DFT results

r2SCAN meta-GGA run on Cu3In2 (P-3m1) finished: volume = 16.6 Å³ per atom
r2SCAN meta-GGA run on Ni6CuGe (Fm-3m) finished: volume = 10.9 Å³ per atom
r2SCAN+rVV10 run on OsRuS₄ (P2₁/c, monoclinic) finished: volume = 14.8 Å³ per atom
r2SCAN meta-GGA run on AlCuPt₄ (Cm, monoclinic) finished: volume = 14.4 Å³ per atom
r2SCAN meta-GGA run on Ta₁₆Ca₈O₃₁ (Pm, monoclinic) finished: volume = 12.7 Å³ per atom
r2SCAN meta-GGA run on Zr₇Li₂N₁₀ (C2/m, monoclinic) finished: volume = 13.6 Å³ per atom
r2SCAN+U run on GeMoO₅ (Cmcm, orthorhombic) finished: volume = 12.0 Å³ per atom
r2SCAN meta-GGA run on Cu₂AgBa₃S₃F₃ (Pmmn, orthorhombic) finished: volume = 19.8 Å³ per atom